Computed values

According to HSE06, O-vacancy defect near the interface of an amorphous Al₂O₃ film on amorphous InGa₃Zn₂O₈ (d = 5.0 Å from interface 2 into a-InGa₃Zn₂O₈, first shell 2 Ga / 2 Zn) (remark: one site in one model; a metastable level; the glass itself may hold the carrier; this method missed its lab check; includes rebonding) has a vertical charge transition level above the VBM of amorphous InGa₃Zn₂O₈ (charge +1 → 0) of 3.52 eV, an ionic relaxation energy in charge state 0 after a vertical transition from charge state +1 of 1.08 eV, a vertical charge transition level above the VBM of amorphous InGa₃Zn₂O₈ (charge 0 → +1) of 0.63 eV, an ionic relaxation energy in charge state +1 after a vertical transition from charge state 0 of 1.82 eV and a mass-weighted atomic displacement on charge capture or emission, ΔQ (+1/0) of 11.8 amu^½ Å.